Within DFT-r2SCAN, Cd3MgO4 in Pm-3m, no. 221 (remark: doubtful: it includes the strain energy of another functional's geometry) is found to have a mixing energy relative to CdO and MgO in the Fm-3m structure of 106.3 meV/atom.